First-principles data

Within PBE0@PBE, trigonal AlIn$_{2}$Sb$_{3}$ (11$\bar{2}$0) in P3m1 (9.1 Å thick film) is found to have an electron affinity χ of 3.4 eV.
Within PBE, chalcopyrite ZnGeAs$_{2}$ (110) (4.0 Å thick film) is found to have an electron affinity χ of 4.3 eV. Experimentally, ZnGeAs2 (chalcopyrite, I-42d) has an electron affinity of 4.2 eV.
Within r²SCAN+rVV10, tetragonal CdO (001) in P4$_{2}$/mnm (3.6 Å thick film) is found to have an electron affinity χ of 4.7 eV.
monoclinic GaAlAs$_{2}$ (010) in Cm (7.9 Å thick film) was studied in PBE+D3(BJ), where its electron affinity χ equals 3.6 eV.
wurtzite HgS (10$\bar{1}$0) (14.4 Å thick film) was studied in WC, where its electron affinity χ equals 4.9 eV.
The (100) surface of Pb2SSe in P4/nmm (4.3 Å film) was studied in LDA, where its electron affinity χ equals 3.4 eV.
The (110) surface of stishovite (SiO2) in P42/mnm (5.9 Å film) was studied in PBEsol, where its electron affinity χ equals 4.0 eV. Experiment gives SiO2 (amorphous) an electron affinity of 0.9 eV (298 K).
A sheet of monoclinic MoWS$_{3}$Se in Cm (2-layer) was studied in LDA (remark: doubtful), where its electron affinity χ equals 4.8 eV.
Within r²SCAN+D3(BJ), a sheet of stibnite Sb2S3 in Pnma (3 layers) is found to have an electron affinity χ of 4.1 eV.
Within SCAN, a sheet of monoclinic SnGeSe$_{2}$ in P2$_{1}$/m (1L) is found to have an electron affinity χ of 4.0 eV.
Within PBE, trigonal In$_{3}$AsSb$_{2}$ (11$\bar{2}$0) in P3m1 (6.8 Å thick film) is found to have an electron affinity χ of 4.3 eV.
Within HSE06@PBE, a sheet of monoclinic SnZrN$_{2}$Cl$_{2}$ in C2/m (1L) is found to have an electron affinity χ of 5.2 eV.
Within HSE06, monoclinic TiHfO$_{4}$ (010) in P2$_{1}$/m (7.3 Å thick film) is found to have an electron affinity χ of 3.4 eV.
Within PW91, the (110) surface of Ba2YNbO6 in Fm-3m (6.0 Å film) is found to have an electron affinity χ of 2.0 eV.
Within PBE+D3, trigonal ZnCdMgTe$_{3}$ (11$\bar{2}$0) in P3m1 (4.5 Å thick film) is found to have an electron affinity χ of 3.3 eV.
Within PBEsol, wurtzite CdSe (10$\bar{1}$0) in P6$_{3}$mc (18.6 Å thick film) is found to have an electron affinity χ of 4.8 eV. Experimentally, CdSe (P63mc) has an electron affinity of 4.95 eV (approximate value).